Simulation summary

With RPBE//rev-vdW-DF2, we obtain for a layer of OH adsorbed on the silicon-terminated (021) face of ZrSi2 (indexed with c < a < b) (A = 0.92 nm²) (remark: not checked against measurements; the surface itself rearranges; may be far too high, as forms that rebuild the surface were set aside) a ΔEf per adsorbate at 15.3 nm^-2 vs. H2O(g) and H2(g), mean of -0.66 eV and a ΔEf per adsorbate at 19.7 nm^-2 vs. H2O(g) and H2(g), mean of -0.44 eV.
With r²SCAN, we obtain for a Zn atom (bonded to 4 O; 3.12 Å from the defect) at an O vacancy (charge 0; the missing O was bonded to 2 In and 1 Ga; nearest metals In at 2.0 Å, In at 2.4 Å, Ga at 2.6 Å, Zn at 3.1 Å and In at 3.8 Å) in amorphous 1:1:2 indium-gallium-zinc oxide (remark: such values missed their lab check; a learned potential made the glass) a C_Q(⁶⁷Zn) of -21.8 MHz and an asymmetry ηQ of the quadrupole coupling tensor of 0.74.
With rev-vdW-DF2//r2SCAN+rVV10, we obtain for SiMe3(OEt) adsorbed on amorphous SiO2 with 4.1 F per nm² (not dissociated, surface concentration 0.69E14 cm-2) (remark: not checked against measurements; one small patch, and a learned potential made the glass; the surface is metastable, as it has a lower form) an adsorption energy, negative when adsorption is favourable of -0.55 eV.
With r2SCAN + a wind-force scattering model, we obtain for the jump of one solute W atom into a neighboring Mo vacancy in Mo [Im-3m] (2.73 Å jump with fractional vector 0.5, 0.5, 0.5) (remark: this method missed its lab check; the scattering model may not suit this case; its sign is often wrong in transition metals) a wind effective charge–resistivity product K for current along the hop direction (negative if the atom is pushed with the electrons) of 81 μΩ-cm.
With LAK, we obtain for Na2PdH2 [I4/mmm] (r2SCAN structure) a vF (Fermi-surface average) of 4.13 ×10⁵ m/s.
With ωB97M-V//ωB97X-D3(BJ), we obtain for gas-phase Sb(OH)⁺ production via e⁻ + Sb(OH)2 → Sb(OH)⁺ + OH + 2e⁻ (remark: not checked against measurements) a thermochemical threshold at 0 K of 11.33 eV.
Calculations on an S atom (in C2H5S; bonded to C, and to 2 Al of the surface) of reacted EtSH (split into C2H5S (on Al) and H (on N)) on pristine AlN (10-10) facet (coverage 1.08 × 10¹⁴ cm⁻²) with r2SCAN+rVV10 (remark: other products may be lower) yield a S–C bond length of 1.84 angstrom, a shortest S–Al bond length to the surface of 2.39 angstrom, a d_max(S–Al) to the surface of 2.54 angstrom and a Δz above the uppermost heavy atom of the adsorbate-free surface of 2.0 angstrom.
With scalar-relativistic r2SCAN, we obtain for an isolated Al⁰–Sr⁰ atom pair (different orbitals for different spins, lowest state found) a total spin squared ⟨S²⟩ at an interatomic distance of 1.8 Å of 0.78, a total spin squared ⟨S²⟩ at an interatomic distance of 2 Å of 3.76, a total spin squared ⟨S²⟩ at an interatomic distance of 2.2 Å of 3.76, a total spin squared ⟨S²⟩ at an interatomic distance of 2.4 Å of 3.75, a total spin squared ⟨S²⟩ at an interatomic distance of 2.6 Å of 3.76 and a total spin squared ⟨S²⟩ at an interatomic distance of 2.8 Å of 3.76.
With ωB97M-V//ωB97X-D3(BJ), we obtain for gaseous TaHCl⁻ (anion of: chlorohydridotantalum) (remark: a ground state's spin is unsure) a ground-state spin multiplicity (2S + 1) of 3.
With PBE0-D3(BJ)//ωB97X-D3(BJ), we obtain for the gas-phase dissociative electron attachment e⁻ + PCl2(NEt2) → PCl(NEt2)⁻ + Cl (remark: not checked against measurements) a thermochemical threshold at 0 K of 2.35 eV.
With PBEsol, we obtain for bcc W Σ3 (111)[1-10] symmetric tilt grain boundary containing H solute (area per solute atom of 0.70 nm²) (remark: the same calculation in r2SCAN missed its lab check) a solute trapping energy at the most stable trap site relative to an interstitial site in bulk W, negative if trapped of -1.21 eV.
With DD-RSH-CAM, we obtain for a W-on-Zr substitution in HfZrO4 (HZO) [P21] (atomically ordered alloy) a nearest-neighbour distance dNN of W (neighbour: O), charge +2 of 1.80 angstrom, a magnitude of the W displacement from its lattice site for defect charge +2 of 0.04 angstrom, a nearest-neighbour distance dNN of W (neighbour: O), charge +1 of 1.92 angstrom, a magnitude of the W displacement from its lattice site for defect charge +1 of 0.04 angstrom, a nearest-neighbour distance dNN of W (neighbour: O), charge 0 of 2.03 angstrom and a magnitude of the W displacement from its lattice site for defect charge 0 of 0.05 angstrom.
Calculations on an O atom (bonded to 1 In and 2 Ga; 3.19 Å from the defect) at an O vacancy holding one H (charge +1; as H on metal; the missing O was bonded to 1 Ga and 3 Zn; nearest metals Ga at 1.7 Å, Zn at 2.0 Å, Zn at 2.3 Å, Zn at 2.6 Å and Ga at 3.8 Å) in low-density amorphous InGaZnO4 (4.75 g/cm³) with r²SCAN (remark: such values missed their lab check; a learned potential made the glass) yield a ¹⁷O quadrupolar coupling constant C_Q of 4.19 MHz and an asymmetry ηQ of the quadrupole coupling tensor of 0.30.
With HSE06 (relaxed in HSE06), we obtain for a peroxy linkage formed by self-trapped holes (charge state +2) in an amorphous oxide of In and Ga in the atomic ratio 1:1 (on atoms no more than a few Å from an O site at the VB top that originally had one Ga–O bond of 1.85 Å and In–O bonds of 2.06 and 2.16 Å) (remark: a learned potential made the glass; not checked against measurements, and a related check on crystals missed; one site in one model) an effective electron correlation energy (U) of -0.67 eV.
With r2SCAN on HSE06 geometries, we obtain for interstitial N in 3C-silicon carbide [F-43m] (3C polytype, charge state 0, S = 1/2, approximately C_2v symmetry) a total spin-up minus spin-down population of the C atoms of 0.83 electrons, a total spin-up minus spin-down population of the N atoms of 0.07 electrons and a total spin-up minus spin-down population of the Si atoms of 0.10 electrons.
With rev-vdW-DF2, we obtain for SiCl2N(C(CH3)(NCH3))(CH3)* → SiClN(C(CH3)(NCH3))(CH3)* + Cl* on the Ru/Si-terminated (110) surface of CsCl-type RuSi (remark: this method missed its lab check) a transition-state energy relative to the adsorbed reactant of 0.75 eV.
Calculations on an H atom (neighbours In at 1.93 Å (which has 4 O), In at 2.03 Å (4 O); nearest O at 2.77 and 2.79 Å) at an O vacancy holding one H (charge 0; as H on metal; the missing O was bonded to 2 In and 1 Ga; nearest metals In at 1.8 Å, Ga at 1.9 Å, In at 2.4 Å, Ga at 3.2 Å and Ga at 3.3 Å) in amorphous indium gallium oxide with an atomic In:Ga ratio of 1:2 with LAK on r2SCAN geometries (remark: a learned potential made the glass; it may ionize in a larger cell; this form is never the stable one in HSE06) yield a s-projected atomic spin population (PAW sphere) of 0.040 electrons.
With RPBE, we obtain for a single Ru adatom on TiN(111), with a full layer of O in the places of the next N (remark: the same calculation in r2SCAN+rVV10 missed its lab check on metal adatoms; an idealized termination) an adatom binding energy relative to the free atom (negative = bound) of -2.107 eV.
With ωB97M-V//ωB97X-D3(BJ), we obtain for the formation of PtH2Cl2(CO) from PtCl2(CO) and H2 by gas-phase oxidative addition a transmission coefficient κ (Eckart tunneling, highest TS, 100 °C) of 1, a transmission coefficient κ (Eckart tunneling, highest TS, 200 °C) of 1, a transmission coefficient κ (Eckart tunneling, highest TS, 300 °C) of 1 and a transmission coefficient κ (Eckart tunneling, highest TS, 400 °C) of 1.
Calculations on the reaction [C4H9S]* + MoCl5 → Cl* + [C4H9S]MoCl4 at a full inhibitor layer of butanethiol (bound by BuSH + OH* → C4H9S* + H2O; 3.1 per nm²) on OH-terminated amorphous Ta2O5 (4.7 OH nm⁻²) (1.27 nm² slab cell, gas phase at 10 Pa) with transition-state theory on HSE06-D3(BJ)//r2SCAN+rVV10 (remark: not checked against measurements; a higher saddle may lie on the way; from a constrained structure, not a true saddle; one patch of a glass that a learned potential made; the products lie above the transition state; the slab has a lower form; with estimated vibrations) yield an activation energy of the reaction from the adsorbed state, from the local Arrhenius slope at 400 °C of 0.28 eV and a log10 of the first-order rate constant for reaction of the adsorbed species, in s⁻¹, at 400 °C of 11.1.
Calculations on α-Al2O3(0001) (initially bare) at a coverage of 10.2 HBr/nm² (cell area 1.37 nm²) with rev-vdW-DF2//r2SCAN+rVV10 (remark: a rebuilt layer, which a real surface needn't reach) yield a change in the vacuum level from the unmodified surface, with potentials aligned deep in the slab of 2.50 eV.
With r2SCAN-D4/SMD//B3LYP-D4, we obtain for the aqueous cleavage of the B-O bond of B(OH)2-OSi(OH)3 (a cluster model of borosilicate glass) by H2PO4⁻ (3 further explicit waters, etchant at 1 mol/L, an alternative to the lowest path found, associative path) (remark: this method missed its lab check) a Gibbs free energy barrier at 25 °C (largest rise from the reactants or any preceding minimum) of 45.9 kJ mol⁻¹.
Calculations on a vacuum-separated HfO2 (011) slab containing 7 cation layers and constructed from the monoclinic structure (space group P21/c) (zero adsorbate coverage) with r2SCAN+rVV10 (remark: not checked against measurements) yield a layer-averaged bond length for cation layer 7 (layer 1 at the face with the higher vacuum level) of 2.062 angstrom.
With HSE06, we obtain for w-Zn0.67Mg0.33O with 8.33% Al and 4.17% compensating vacancies on the cation sublattice (cell and ions relaxed to zero stress, one Zn26Mg16Al4O48 SQS cell, single ferroelectric domain) (remark: not checked against measurements) a C11 of 200 GPa, a C12 of 106 GPa, a C13 of 93 GPa, a C33 of 160 GPa and a C44 of 46 GPa.